According to ωB97M-V//ωB97X-D3(BJ), the gas-phase dissociative electron attachment e⁻ + GaMe2(OEt) → GaMe2⁻ + OEt (remark: not checked against measurements; a structure keeps a stray imaginary mode) has a thermochemical threshold at 0 K of 3.03 eV. At the r2SCAN-D4/SMD//B3LYP-D4 with no outer waters level, the formation of [AlF2(H2O)4]⁺ from [AlF(H2O)5]²⁺ and F⁻ in water with loss of H2O (remark: the same calculation in ωB97M-V/SMD missed its lab check; the method's mean absolute error on like measurements is 8.8 log units) shows a log10 of the complex formation constant at 25 °C of 24.8. At the r2SCAN-D4//ωB97X-D3(BJ) level, the gas-phase dissociative electron attachment e⁻ + SiCl(OEt) → SiCl + OEt⁻ (remark: not checked against measurements) shows a thermochemical threshold at 0 K of 3.04 eV. According to HSE06, titanium at an interstitial site in ZrO2 (Pca2_1) (remark: a lower state may be missing; less sure for a partly filled d or f shell; a charge may not be stable; the host's gap may be too narrow; this method missed its lab check) has a trap level E_t − E_v (+2/+1) of 4.18 eV, a trap depth E_c − E_t (+2/+1) of 1.35 eV, a trap level E_t − E_v (+1/0) of 4.37 eV and a trap depth E_c − E_t (+1/0) of 1.16 eV. According to r2SCAN, ZrO2 in the tetragonal P42/nmc phase with 6.25% scandium and 6.25% niobium substitution on the cation sublattice (stress-free, one quasi-random Zr28Sc2Nb2O64 cell) (remark: the same calculation in r2SCAN+rVV10 missed its lab check) has an energy relative to the polar orthorhombic Pca2_1 phase of 29.3 meV per formula unit. According to r2SCAN+rVV10, N,N'-di-tert-butylacetamidine adsorbed on bare Cu(111) (coverage 0.67 per nm², intact) has a distortion energy of the surface on adsorption of 0.11 eV, an adsorbate distortion energy of 0.43 eV, an interaction energy of adsorbate and substrate frozen in their adsorbed geometries of -1.60 eV and a dispersion component of the adsorption energy from the nonlocal correlation functional of -0.85 eV. According to r2SCAN+rVV10, an Al atom (in C2H5Al; bonded to C, and to 3 O of the surface) of the adsorbed product of the step O-H* + O-AlEt2* → (O)2AlEt* + C2H6 (earlier: AlEt3 monomer binds at O-H and loses Et as C2H6) on hydroxylated α-Al2O3(0001), with 15.3 bridging OH per nm² (coverage 0.73 per nm²) (remark: the product may have lower forms) has an interatomic distance between bonded Al and C atoms of 1.95 Å, a shortest Al–O bond length to the surface of 1.75 Å, a longest Al–O(surf) bond length of 1.87 Å and a height relative to the topmost heavy atom of the surface before adsorption of 1.1 Å. According to RPBE, the coincidence interface of C54 TiSi2(001) with Ta-terminated WC-type TaN(0001) (matched at 7:19 surface cells, rotated by 4.2°, TaN strained by -1.2% and -1.8%, with a the shortest axis and c the longest) (remark: not checked against measurements; an idealized interface; its electronic or magnetic state is unsure) has a W_cl inside TiSi2 (interfacial TiSi2 layer stays attached) of 2.50 J m-2. At the LAK level, Li2AuGe (F-43m) (r2SCAN structure) shows a Sharvin conductance per unit area through the (001) plane of 0.682 ×10¹⁵ S/m², a Sharvin conductance per unit area through the (110) plane of 0.678 ×10¹⁵ S/m² and a Sharvin conductance per unit area through the (111) plane of 0.692 ×10¹⁵ S/m². According to transition-state theory on r2SCAN+rVV10, the reaction MeSH → SMe* + H* (by S-H scission; MeSH = methanethiol) on clean ruthenium (0001) surface (1.01 nm² cell, gas at 10 Pa) (remark: this method missed its lab check on sticking probabilities) has an Arrhenius activation energy of the reaction from the adsorbed state at 250 °C of 0.13 eV, a log10 A (s⁻¹), reaction from the adsorbed state, 250 °C of 12.5, a base-10 logarithm of the unimolecular rate constant from the adsorbed state in s⁻¹ at 250 °C of 11.3, a log10 k_r (reverse reaction, k_r in s⁻¹) at 250 °C of -3.1 and a lg of the reactive collision probability at the surface at 250 °C of 0.0. At the r2SCAN+rVV10 on rescaled rev-vdW-DF2 geometries level, a subsurface C interstitial in Al3Sc(111) (Al/Sc termination) (1.1 C atoms/nm², most stable site 2.15 to 4.3 Å deep) (remark: the same calculation in rev-vdW-DF2 missed its lab check on pure metals; run without spin, though it may be magnetic) shows a C absorption energy relative to CH4(g) − 2 H2(g) (negative if exothermic) of 1.85 eV and an energy relative to adsorbed C of -0.09 eV. According to PBEsol ΔSCF on r2SCAN+rVV10 geometries, a C atom (bonded to H and 2 C; one of 3 alike) of intact adsorbed aniline on adsorbate-free Si(100) with buckled Si-Si dimers in a p(2×2) arrangement (coverage 0.85 per nm²) (remark: less sure, as electrons probably drifted into a level that the hole pulls down) has a C 1s BE (vs. E_vac of the adsorbate-free surface, one-point calibration to experiment) of 289.59 eV. At the HSE06 level, the O-site N dopant in a-InGaZnO4 (3 K/ps quench) (mean over 5 sites with 2 In + 1 Ga + 1 Zn around the defect's anion, Fermi level at the conduction band minimum, against ½N2 and ½O2) (remark: a learned potential made the glass; not checked against measurements, and a related check on crystals missed) shows an energy required to form the defect in charge state -1 of 3.66 eV. According to r2SCAN+rVV10, a SrRuO3/t-BaTiO3 (P4mm)/SrRuO3 (001) junction with RuO2-terminated electrodes at zero bias (short circuit) (25 cation planes thick, ending in BaO, cubic perovskite SrRuO3 strained to fit the film, abrupt single-domain model, planes counted from the interface that the polarization points away from) (remark: not checked against measurements) has an out-of-plane polar cation–anion displacement δ_z in cation plane 25 of 0.12 Å. According to LAK on r2SCAN geometries, InP (space group F-43m) doped with S to 1.2×10²¹ cm⁻³ (6.25% substitution of P) (periodic array of neutral dopants, at the undoped r2SCAN+rVV10 lattice, no spin-orbit coupling) (remark: not checked against measurements) has a scattering potential of the dopant for conduction electrons (product of cell volume and r.m.s. matrix element, wave vector change 1.07 Å⁻¹, 0.81 eV from the band edge) of 58 eV Å³. According to rev-vdW-DF2, Ti(C6H6)2 adsorbate on Al3Ti(110), Al-terminated (remark: this method missed its lab check) has a surface binding energy of the adsorbate, E_b (negative if bound) of -0.79 eV and a formation energy relative to Ti(s), CH4(g) and H2(g) of 11.81 eV. According to RPBE//r2SCAN+rVV10, the etch step (*N)2SiF2 + H2O(g) → (*N)SiF2(OH) + *NH (H2O breaking the Si-N back bond; once the site has reacted with 1 HF; the site also has a dative bond to *NH2) on β-Si3N4(0001) with 6.0 OH and 6.0 NH per nm² (1.50 nm² cell) (remark: not checked against measurements; the surface is metastable, as it has a lower form) has an adsorption energy of the pre-reaction complex (negative if exothermic) of -0.44 eV and an energy of the product state with respect to the non-interacting reactants of 0.77 eV. According to r2SCAN, N on O's site next to interstitial Na in alpha-quartz SiO2 (P3221) (charge 0, atom: N with 2 Si at 1.63 Å and 1 Na at 2.32 Å, part of the defect) has a N Bader charge q (ground state) of -2.27 e. According to transition-state theory on rev-vdW-DF2//r2SCAN+rVV10, the reaction SiH3CH3(g) → SiH2CH3* + H* (dissociative adsorption) at the two atoms of one dimer (bare Si and bare Si) on clean Si(001)-2×1, with one As atom just under the site (2.36 nm² cell) (remark: r2SCAN+rVV10 missed its lab check on barriers) has a common logarithm of the barrier-crossing frequency per free site, in s⁻¹, from the gas at 1 Torr and 400 °C of 1.7, a common logarithm of the barrier-crossing frequency per free site, in s⁻¹, from the gas at 1 Torr and 600 °C of 1.7, a common logarithm of the barrier-crossing frequency per free site, in s⁻¹, from the gas at 1 Torr and 800 °C of 1.8 and a common logarithm of the barrier-crossing frequency per free site, in s⁻¹, from the gas at 1 Torr and 1000 °C of 1.8. At the PBEsol at r2SCAN's lattice level, P on O's site in bixbyite In2O3 (Ia-3) (charge +1, C1 symmetry) shows a length of the defect's P-O bond of 1.700 Å. According to HSE06+D3(BJ), an O vacancy near the interface of amorphous Al2O3 on SnO(001) (2.7 Å into the SnO from interface 1, total charge +1, reaction: H in the O vacancy → the vacancy + H on a nearby anion) (remark: one path at one site in one model; not checked against measurements) has a forward barrier height of 1.60 eV, an activation energy for the reverse reaction, E_a,r of 0.59 eV and a reaction energy, ΔE of 1.01 eV. According to PBEsol on r2SCAN+rVV10 geometries, a free-standing (100) film of 6 cation layers cut from brookite (Pbca) TiO2 (indexed on a 9.2 × 5.4 × 5.1 Å cell, with 1 HF taken up on each face per 28 Å² cell) (remark: not checked against measurements; these methods wrongly put other TiO2 phases below rutile) has a relative energy (bulk P42/mnm rutile plus free HF at 0 K taken as zero) of -4.8 meV per cation and an E_bulk(parent crystal) − E_bulk(rutile, P42/mnm) of -41.9 meV per cation. According to r2SCAN on PBEsol geometries, randomly distributed Ge_Si substitutional defects in CoSi2 (Fm-3m) (5.8 per 100 lattice sites, or 9% of the Si sites) has a rough proportion of the projected density of states (PDOS) at the Fermi energy due to cobalt of 78 %, a rough proportion of the projected density of states (PDOS) at the Fermi energy due to silicon of 19 % and a rough proportion of the projected density of states (PDOS) at the Fermi energy due to germanium of 3 %. According to r2SCAN+rVV10, tetragonal (P42/nmc) ZrO2 with Ce on 37.5% of the cation sites (stress-free, one quasi-random Zr20Ce12O64 cell) has an effective number of nearest neighbors of Ce of 7.6, an average bond length of Ce of 2.310 Å, an effective number of nearest neighbors of Zr of 6.8, an average bond length of Zr of 2.174 Å, an effective number of nearest neighbors of O of 3.5 and an average bond length of O of 2.221 Å. At the HISS level, V_O near an interface of Hf0.5Zr0.5O2/SiO2/Si(001) (1.7 Å into the amorphous SiO2 from interface 3, the second interface of SiO2 with Hf0.5Zr0.5O2, at a site bonded to 2 Si) (remark: one site in one model; a metastable level in HSE06; not converged with the cell's size; the same calculation in HSE06 missed its lab check) shows an E_t − E_v (+2/+1), Si of 1.11 eV. According to HSE06 (relaxed in HSE06), V_O in a-In-Ga-Zn-O (In:Ga:Zn = 1:2:1) (mean over sites) (remark: a learned potential made the glass; probably too shallow; leaves out levels buried in the valence band, so may be too shallow) has an occupied Kohn-Sham defect level with respect to the conduction band edge, charge 0 of -1.80 eV. At the PW6B95-D3(BJ)//ωB97X-D3(BJ) level, the gas-phase formation of SiH3SiH2Cl and SiH3Cl from SiH2Cl2 and Si2H6 by silylation (remark: not checked against measurements) shows an enthalpic barrier at 298 K from infinitely separated reactants along the singlet reaction path of 207.0 kJ mol⁻¹. At the r2SCAN + transition-state theory with a kT/h prefactor level, an N(Si)2 dangling-bond defect near the interfaces of Si3N4 with the polar faces of Al0.25Ga0.75N (3.3 Å into the amorphous Si3N4 from interface 2, the N face, (000-1), of Al0.25Ga0.75N against Si3N4, total charge 0, reaction: N• + H2 → N-H + H) (remark: one path at one site in one model; the released atom ends up bonded, not free; more than one step, with one saddle converged; the reactants have a lower arrangement; not checked against measurements) shows a log10 of the forward rate constant (s⁻¹) from the ZPE-corrected barrier at 125 °C of 9.5 and a log10 of the forward rate constant (s⁻¹) from the ZPE-corrected barrier at 400 °C of 11.1. At the ωB97M-V//ωB97X-D3(BJ) level, the gas-phase dissociative electron attachment e⁻ + Zr(MeCp)Me → ZrMe + MeCp⁻ (remark: not checked against measurements; a ground state's spin is unsure) shows a thermochemical threshold at 0 K of 2.83 eV. According to LAK on r2SCAN geometries, an H atom (neighbours In at 2.20 Å (which has 6 O); nearest O at 2.30 and 2.39 Å) with the most spin in its sphere at interstitial H (charge 0; as H on metal; nearest metals In at 2.2 Å, In at 2.6 Å, Ga at 2.6 Å, In at 2.7 Å and In at 3.0 Å) in amorphous In-Ga-Zn oxide (In:Ga:Zn = 4:1:1) (remark: a learned potential made the glass; the structure isn't a minimum in HSE06; this form is never the stable one in HSE06) has an integrated s spin density within the atom's PAW sphere of 0.296 electrons. At the r2SCAN+rVV10 level, the reaction Cl* + H* → HCl(g) (recombinative desorption) at the two atoms of one dimer (In-Cl and P-H) on mixed-dimer (2×4) reconstruction of otherwise bare InP(001) (2.77 nm² cell) (remark: not checked against measurements) shows an energy of reaction to the separated products of 1.59 eV. According to r2SCAN-D4/SMD//B3LYP-D4, the aqueous cleavage of the Si-O bond of Si(OH)F2-OSiH3 (a cluster model of SiO2) by H3PO4 (3 further explicit waters, etchant at 1 mol/L, associative path) (remark: this method missed its lab check; the change with temperature is unreliable) has a log10 of the pseudo-first-order Eyring rate constant per bond in s⁻¹ at 80 °C and 1 mol/L etchant of 4.7 and a log10 of the pseudo-first-order Eyring rate constant per bond in s⁻¹ at 160 °C and 1 mol/L etchant of 4.3.